DFT results

DFT (r2SCAN) run on Ir→Al substitution (Ir in place of Al) at the Σ3 (111)[1-10] symmetric tilt GB in CsCl-structure IrAl, most stable site, one antisite atom per 0.62 nm² finished: minimum Ir-Al separation at the Ir antisite = 2.42 Å, nearest-neighbor Ir-Ir separation around the Ir antisite = 2.68 Å, Bader charge of the antisite Ir atom = -1.56 e, site volume of the Ir antisite atom by Voronoi analysis = 15.6 Å³